Task: estimate the DFT (PBEsol) result for Al2B3Ga2Sb7 (#119).
Answer: ΔE_f 0.24 eV atom⁻¹

Task: estimate the r2SCAN meta-GGA result for CGe3Hf2Pb2 (#25).
Answer: ΔE_f 0.44 eV atom⁻¹

Q: What does HSE06 hybrid DFT give for C2GaHf4P (#187)?
A: The ΔE_f is -1.03 eV atom⁻¹.

Task: estimate the rSCAN result for CdHfRu2 (#123).
Answer: ΔE_f -0.22 eV atom⁻¹

Task: estimate the MACE-MPA-0 (machine-learned potential) result for HfPd3Zn2 (#123).
Answer: ΔE_f -0.61 eV atom⁻¹

Task: estimate the HSE06 hybrid DFT result for O6Pb2TiZr (#8).
Answer: ΔE_f -2.45 eV atom⁻¹

Q: What does r2SCAN meta-GGA give for NbNi2Ta3W6 (#71)?
A: The ΔE_f is 0.09 eV atom⁻¹.

Task: estimate the DFT (PBEsol) result for Cd6S5Se (Pmm2).
Answer: ΔE_f -0.63 eV atom⁻¹